First-principles data

Compound & Symmetry & System & Theory & Result \\
\hline
Ca2La4CoNi3 & #8 & (001) in-plane biaxial strain of +1% & r2SCAN+SOC & density of states within about 0.2 eV of the Fermi level 0.812 states/eV per atom; energy relative to the unstrained cell 1.213 meV/atom; mean in-plane stress, positive in tension 0.747 GPa \\
WRu3N4 & #25 & - & optB88-vdW & density of states within about 0.2 eV of the Fermi level 0.634 states/eV per atom \\